D03 Mn₃Ga in Fm3̄m, #225, keeping the Ru₃Ga lattice by PBEsol -> average nearest-neighbor distance 2.609 Å, average distance from the Mn site to its 8 nearest neighbors 2.609 Å
LaLuAl₂O₆ in P3̄m1, #164, keeping the YLuAl₂O₆ lattice by PBE -> average nearest-neighbor distance 1.920 Å, average distance from the La site to its 6 nearest neighbors 2.322 Å
Be₃CdS₂Te₂ in R3m, #160, keeping the Be₃ZnS₂Te₂ lattice by PBE -> average nearest-neighbor distance 2.272 Å, average distance from the Cd site to its 4 nearest neighbors 2.465 Å
W₂Mo₂Se₃STe₄, nanosheet, biaxially strained in plane by +0.5% by r²SCAN -> average nearest-neighbor distance 2.560 Å, out-of-plane distance between the outermost atoms 3.504 Å, minimum first-shell distance around Te 2.710 Å, maximum first-shell Te–neighbour separation r_max 2.724 Å
TaNb4C5 in P-6m2, on the lattice of TaNb4N5 by PBE -> average nearest-neighbor distance 2.234 Å, average distance from the C site to its 6 nearest neighbors 2.235 Å
BaSrTi2O6 in P4/mmm, on the lattice of BaSrHf2O6 by PBE -> average nearest-neighbor distance 2.239 Å, average distance from the Ti site to its 6 nearest neighbors 2.085 Å
Sc₅GaN₆ in C2/m, #12, keeping the Sc₅InN₆ lattice by r²SCAN -> average nearest-neighbor distance 2.249 Å, average distance from the Ga site to its 6 nearest neighbors 2.246 Å
Cu₄SnSiO₈ in P2/m, #10, ε_biax = +3% in the (001) plane, all other strains zero by PBE -> average nearest-neighbor distance 1.913 Å, minimum first-shell distance around Sn 2.072 Å, maximum first-shell Sn–neighbour separation r_max 2.196 Å